DFT results

According to r²SCAN with HSE06 band edges, H at an interstitial site in CaBi6V4O20 (P-1, triclinic) (optimal growth conditions for forming the defect) has a formation energy at the VBM for charge state +1 of -1.72 eV and a formation energy at the VBM for charge state 0 of 1.18 eV.